First-principles data

| Crystal | Space group | Functional | N(E_F) including spin-orbit coupling [per eV per atom] |
|---|---|---|---|
| Ba2Au3Ga5 | Ibam, no. 72 | DFT-r2SCAN | 0.45 |